[SevenNet-0 (machine-learned potential)] Ga2Ni2Sn in P4/mbm, tetragonal: bulk modulus K = 120 GPa
[GW (G0W0 from LDA)] SrTiO3 in Amm2, orthorhombic, -3% uniaxial strain along [001]: calculated band gap = 3.3 eV [lab value: unstrained SrTiO3 (perovskite, Pm-3m): band gap = 3.1 eV (indirect)]
[r2SCAN meta-GGA] ordered ScGa0.5Al0.5O3 in P-6m2, hexagonal: calculated band gap = 3.8 eV
[r2SCAN meta-GGA] ordered Zr0.5Ti0.5GeSi in P2, monoclinic, -1% biaxial strain in the (001) plane: volume = 16 Å^3/atom
[HSE06@PBE] ordered Na0.5Li0.5AlO2 in C2/m, monoclinic, +1.2% shear strain between [001] and [010] (remark: doubtful: the step to a band edge, which was taken from another method's bands, may not hold here): calculated band gap = 7.4 eV
[r2SCAN meta-GGA] Ti2Ru4IrAl3 in P4mm, tetragonal: N(E) within ~0.2 eV of EF = 0.453 states/eV per atom
[GFN1-xTB (tight binding)] GeSi2 in P-3m1, trigonal: modulus of rigidity (Hill average) = 41.36 GPa, Hill-averaged Young's modulus = 105.7 GPa, elastic tensor component C11 = 141.2 GPa, elastic tensor component C12 = 52.19 GPa, elastic tensor component C13 = 44.38 GPa, elastic tensor component C33 = 147.0 GPa
[r2SCAN+rVV10] ordered In0.75Ga0.25P in P-43m, cubic: bulk modulus K = 75 GPa
[r2SCAN+rVV10] Y2HfGeO7 in Cm, monoclinic: volume = 12 Å^3/atom
[MACE-MPA-0 (machine-learned potential)] TiAs in P63/mmc, hexagonal: enthalpy of formation = -0.9 eV/atom
[GGA-PBE] MoZrSe4, two-dimensional structure, on the lattice of MoReSe4: workfunction = 5.3 eV
[PBE+D3(BJ)] ordered W0.5Mo0.5S1.5Se0.5 in Cm, monoclinic, +1.5% biaxial strain in the (100) plane: hole effective mass (harmonic mean over directions) = 0.676 m₀, E_strained − E_unstrained = 6.395 meV/atom, ⟨σ∥⟩ (tension positive) = 3.865 GPa
[PET-MAD-S 1.6 (machine-learned potential)] W3Re in P2/m, monoclinic, -1% biaxial strain in the (001) plane: E_strained − E_unstrained = 4.186 meV/atom, ⟨σ∥⟩ (tension positive) = -4.326 GPa
[GGA-PBEsol] hcp Al, at 4.5 GPa: N(E) within ~0.2 eV of EF = 0.410 states/eV per atom, average vF = 14.50 10⁵ m/s
[PET-OMat-S (machine-learned potential)] pyrochlore Gd2Sn2O7, -3% biaxial strain in the (001) plane: volume = 13 Å^3/atom
[EAM (force field)] FePtPdNi in Pmmm, orthorhombic, -1.5% biaxial strain in the (010) plane: E_strained − E_unstrained = 3.439 meV/atom, ⟨σ∥⟩ (tension positive) = -2.931 GPa
[PBE+D3(BJ)] Ti3MoS7Se in P3m1, trigonal, +2.4% uniaxial strain along [11-20] (remark: doubtful): N(E) within ~0.4 eV of EF = 0.334 states/eV per atom
[PET-OMAD-S (machine-learned potential)] ZnZrSb2 in R3m, rhombohedral: bulk modulus K = 45 GPa
[rVV10] ordered W0.25Mo0.75S2 in P-6m2, hexagonal: enthalpy of formation = -0.9 eV/atom
[GGA-PBE] Y3Ni7B2 in P63/mmc, hexagonal: max. atomic spin moment ms = 0.000 μ_B
[HSE06@PBE] ordered Ba0.5Ca0.5FCl in R-3m, rhombohedral: calculated direct gap Eg,dir = 5.342 eV
[Stillinger-Weber (force field)] Cd4Zn2SSe5 in P3m1, trigonal, -1% biaxial strain in the (0001) plane: E_strained − E_unstrained = 2.073 meV/atom, ⟨σ∥⟩ (tension positive) = -1.322 GPa
[PET-OMat-S (machine-learned potential)] SnCSi14 in P-42m, tetragonal: volume = 20 Å^3/atom
[GW (G0W0 from PBE)] 4H-SiC in P63mc, hexagonal, -1% biaxial strain in the (11-20) plane: calculated band gap = 3.0 eV [lab value: unstrained SiC (4H, P63mc): band gap = 3.2 eV (298 K)]